Simulation summary

Crystal, Case, Functional, Remark, Enthalpy of mixing from the two-dimensional end members Hf2ZrS6 and Hf2ZrSe6 of the same structure type [meV atom⁻¹]
Hf2ZrSeS5, isolated sheet, HSE03, doubtful: it includes the strain energy of another functional's geometry, -0.714